DFT results

Within one-shot HSE06 on r²SCAN+rVV10 orbitals and geometries, a free-standing (011) film of 8 cation layers cut from antipolar orthorhombic (Pbca) Hf0.5Zr0.5O2 (indexed on a 10.0 × 5.2 × 5.1 Å cell, Hf and Zr in alternate planes, with 6 H2O taken up on each face per 73 Å² cell) (remark: this method missed its lab check; some molecules are loosely bound and turn easily; sensitive to the arrangement of H; the k-mesh can miss a band edge) is found to have an E_vac − E_VBM(bulk) on the side with the higher vacuum level of 6.88 eV and an ionisation energy I from bulk E_v at the face with lower E_vac of 6.76 eV.
a free-standing (-111) film of 5 cation layers cut from monoclinic (P21/c) HfO2 (with 1 HF taken up on each face per 44 Å² cell) was studied in r²SCAN+rVV10 (remark: the same calculation in HSE06 missed its lab check; sensitive to the arrangement of H; the k-mesh can miss a band edge), where its ionization energy from the bulk VBM averaged over both surfaces equals 6.88 eV.
Within r²SCAN+rVV10, a freestanding anatase-phase (I41/amd) TiO2 nanosheet with (101) faces and 6 cation layers (2×1 lateral cell (39 Å²), no adsorbates, 2 substitutional Al at Ti sites and 1 V_O, dopants in the subsurface cation layer) (remark: not checked against measurements; the k-mesh can miss a band edge) is found to have an ionisation energy I for the face near the dopant sites of 7.79 eV, an ionization energy at the surface far from the dopants of 7.66 eV, an electron affinity (E_vac − E_C), near-dopant face of 5.12 eV, a surface electron affinity on the side of the slab furthest from the dopant atoms of 5.00 eV and a computed band-gap energy (counting any surface states) of 2.7 eV.
Within one-shot HSE06 on r²SCAN+rVV10 orbitals and geometries, a vacuum-separated HfO2 (101) slab containing 6 cation planes and constructed from the tetragonal structure (space group P42/nmc) ((hkl) referred to 3.6 × 3.6 × 5.2 Å, 2 H2O taken up on each face, 2 La-for-Hf substitution and 1 O vacancy per 45 Å² cell, dopants in the middle layers) (remark: not checked against measurements; the doped film is only metastable; sensitive to the arrangement of H; the k-mesh can miss a band edge) is found to have a vacuum level minus VBM at the face whose vacuum level was higher before doping of 7.14 eV, an ionisation potential at the surface with the lower vacuum level before doping of 7.70 eV, an electron affinity on the side that had the higher vacuum level in the undoped film of 1.66 eV, an electron affinity at the face with the lower vacuum level before doping of 2.22 eV and a computed band-gap energy (counting any surface states) of 5.5 eV.
a free-standing (001) film of 6 cation layers cut from monoclinic (P21/c) HfO2 (2×1 cell, bare, doped with 2 Lu for Hf and 1 O vacancy per 53 Å² cell, dopants in the outermost cation layer) was studied in one-shot HSE06 on r²SCAN+rVV10 orbitals and geometries (remark: not checked against measurements; the k-mesh can miss a band edge; 4f levels left out), where its ionisation energy I for the face near the dopant sites equals 7.63 eV, its ionization energy at the surface far from the dopants equals 8.03 eV, its electron affinity (E_vac − E_C), near-dopant face equals 2.37 eV, its surface electron affinity on the side of the slab furthest from the dopant atoms equals 2.77 eV and its computed band-gap energy (counting any surface states) equals 5.3 eV.
Within r²SCAN+rVV10, free-standing GeO2 in the rutile structure (P42/mnm, (101) slab, thickness = 6 cation layers) (1:1 replacement of oxygen by NH, 2 per side in a 46 Å² (2×1) cell) (remark: the same calculation in HSE06 missed its lab check; sensitive to the arrangement of H; the k-mesh can miss a band edge) is found to have an ionization energy from the bulk VBM averaged over both surfaces of 7.32 eV.
Within one-shot HSE06 on r²SCAN+rVV10 orbitals and geometries, a free-standing (010) film of 6 cation layers cut from polar orthorhombic (Pca21) Hf0.5Zr0.5O2 (polar axis c, Hf and Zr in alternate planes, 2×1 cell, bare, doped with 1 Ti for Hf per 53 Å² cell, dopants in the second cation layer) (remark: not checked against measurements; the k-mesh can miss a band edge) is found to have an ionisation energy I for the face near the dopant sites of 8.67 eV, an ionization energy at the surface far from the dopants of 8.85 eV, an electron affinity (E_vac − E_C), near-dopant face of 3.60 eV, a surface electron affinity on the side of the slab furthest from the dopant atoms of 3.78 eV and a computed band-gap energy (counting any surface states) of 5.1 eV.
an unsupported (100) nanosheet comprising 6 cationic layers of orthorhombic Pca21-ZrO2 (polar axis c, 1×2 cell, bare, doped with 1 N for O and 1 F for O per 51 Å² cell, dopants in the second cation layer) was studied in one-shot HSE06 on r²SCAN+rVV10 orbitals and geometries (remark: not checked against measurements; the doped film is only metastable; the k-mesh can miss a band edge), where its ionisation energy I for the face near the dopant sites equals 7.81 eV, its ionization energy at the surface far from the dopants equals 8.14 eV, its electron affinity (E_vac − E_C), near-dopant face equals 3.09 eV, its surface electron affinity on the side of the slab furthest from the dopant atoms equals 3.42 eV and its computed band-gap energy (counting any surface states) equals 4.7 eV.
Within one-shot HSE06 on r²SCAN+rVV10 orbitals and geometries, an unsupported (111) nanosheet comprising 6 cationic layers of orthorhombic Pca21-Hf0.5Zr0.5O2 (polar axis c, Hf and Zr in alternate planes, 1×2 cell, with 2 × (OH⁻ added on the positive face and H⁺ added on the negative face), doped with 1 Si for Hf per 91 Å² cell, dopants in the outermost cation layer at the polarization's positive face) (remark: not checked against measurements; includes a lasting rearrangement of the host; sensitive to the arrangement of H; the k-mesh can miss a band edge) is found to have an ionisation potential at the positive polar surface of 7.56 eV, an ionization potential of the negatively polarized surface of 7.00 eV, an E_ea (positively polarised face) of 1.99 eV, an electron affinity of the negative polar surface of 1.43 eV and a computed band-gap energy (counting any surface states) of 5.6 eV.
a freestanding Hf0.5Zr0.5O2 membrane with (-111) faces and 6 cation layers, derived from the monoclinic P21/c polymorph (Hf and Zr in alternate planes, bare, doped with 1 La for Hf and 1 F for O per 44 Å² cell, dopants in the second cation layer) was studied in r²SCAN+rVV10 (remark: not checked against measurements; the k-mesh can miss a band edge), where its ionisation energy I for the face near the dopant sites equals 7.07 eV, its ionization energy at the surface far from the dopants equals 6.60 eV, its electron affinity (E_vac − E_C), near-dopant face equals 3.34 eV, its surface electron affinity on the side of the slab furthest from the dopant atoms equals 2.87 eV and its computed band-gap energy (counting any surface states) equals 3.7 eV.
an unsupported (100) nanosheet comprising 6 cationic layers of orthorhombic Pca21-HfO2 (polar axis along c, 1×2 supercell, clean surfaces, 1 Mg substituting for Hf in the outermost cation layer, 1 O vacancy, both per 51 Å² supercell) was studied in one-shot HSE06 on r²SCAN+rVV10 orbitals and geometries (remark: not checked against measurements; the doped film is only metastable; the k-mesh can miss a band edge), where its ionisation energy I for the face near the dopant sites equals 8.36 eV, its ionization energy at the surface far from the dopants equals 8.37 eV, its electron affinity (E_vac − E_C), near-dopant face equals 3.04 eV, its surface electron affinity on the side of the slab furthest from the dopant atoms equals 3.05 eV and its computed band-gap energy (counting any surface states) equals 5.3 eV.